According to PBEsol (partly with r2SCAN force constants) + T-matrix and Boltzmann transport, a vanadium-for-carbon substitution in 4H-silicon carbide (4H polytype, quasi-cubic (k) C site, charge +3, V relaxed off the site, like an interstitial beside a vacancy, no free-carrier scattering, averaged over directions) (remark: the same calculation in r2SCAN missed its lab check on dopants that give free carriers; the defect's scattering is probably a little low; from a small supercell, whose images affect the defect strongly) has a defect concentration n$_d$ that lowers κ$_L$ by 10% at 300 K of 1.4e+18 cm⁻³ and a defect concentration n$_d$ that lowers κ$_L$ by 50% at 300 K of 2.6e+19 cm⁻³.